Formula	Space group	Functional	m$_e$* (DOS) [m0]	N$_c$ at 300 K [cm^-3]	Energy offset of the second conduction band from the first [eV]	Hole effective mass [m0]	Hole DOS effective mass [m0]	VB effective density of states at 300 K [cm^-3]
BaAg$_2$SiSe$_4$	I$\bar{4}$2m	r²SCAN+rVV10	0.19	2.1e+18	1.87	0.44	0.44	7.3e+18